First-principles data

crystal	space group	theory	result
Co6Ga5Ge	Cmmm	r2SCAN	stabilisation energy of spiral magnetic order with respect to the lowest-energy collinear order 0.0 meV per magnetic atom; deviation from collinearity of the nearest mutually rotated spins in the spin spiral 0.00 degrees; turn angle per unit length of the magnetic spiral 0 ° per nm
TiCo2Pt	Fm-3m	r2SCAN	stabilisation energy of spiral magnetic order with respect to the lowest-energy collinear order 0.0 meV per magnetic atom; turn angle per unit length of the magnetic spiral 0 ° per nm; deviation from collinearity of the nearest mutually rotated spins in the spin spiral 0.00 degrees; proportion of the spin-twist energy penalty cancelled by competing interactions 15 %
YWO$_{4}$ (yttrium tungsten oxide)	Cmmm, no. 65	r²SCAN+U	stabilisation energy of spiral magnetic order with respect to the lowest-energy collinear order 0.2 meV per magnetic atom
Ni$_{2}$CoTe$_{2}$ (nickel cobalt telluride)	R$\bar{3}$m, no. 166	r2SCAN	stabilisation energy of spiral magnetic order with respect to the lowest-energy collinear order 0.0 meV per magnetic atom; turn angle per unit length of the magnetic spiral 0 ° per nm; deviation from collinearity of the nearest mutually rotated spins in the spin spiral 0.00 degrees